Computed values

We ran HSE06 hybrid DFT on HfSnS2 in R-3m (remark: doubtful: it includes the strain energy of another functional's geometry) and found that its formation energy from the elements is -1.16 eV atom⁻¹.

We ran PET-OMAD-S (machine-learned potential) on Ag12AlSn3 in P4/mmm and found that its formation energy from the elements is -0.04 eV atom⁻¹.